Crystal & Symmetry & Case & Theory & Electron affinity [eV] \\
\hline
Cd2OSe & Cmc21 & (100) surface, 5.6 Å film & LDA & 4.65 \\